First-principles data

[AMSET without the carriers' screening of phonons (r2SCAN's bands fitted to HSE06's, with spin-orbit coupling)] YAgTe2 (R3m, No. 160), temperature: 900, bands: hse06, carriers: holes, doping: 19: mobility of holes at 900 K by AMSET = 22 cm²/(V s), mobility of holes at 900 K by AMSET along the second-best axis = 27 cm²/(V s), share of polar phonons in the pure crystal's scattering of holes at 900 K = 97 %, rate at which polar phonons scatter holes in the pure crystal at 900 K = 178.0 per ps, mobility with 10¹⁹ holes per cm³ at 900 K by AMSET = 20 cm²/(V s), conductivity with 10¹⁹ holes per cm³ at 900 K by AMSET = 32 S/cm